compound; symmetry; system; theory; remark; scandium-45 quadrupole coupling constant (QCC) [MHz]
monoclinic hafnia; P2₁/c, #14; scandium atom occupying a hafnium lattice site next to a magnesium atom occupying a hafnium lattice site, charge 0, spin 1/2, about C1 symmetry, nucleus: Sc with 7 O at 2.10 to 2.28 Å, part of the defect, 2.28 Å from the atom with the most spin; PBEsol on HSE06 geometries; not checked against measurements; -16.0